Task: estimate the PBEsol result for TiW2Ta (Pmmm, No. 47).
Answer: computed VBM–CBM gap 0.00 eV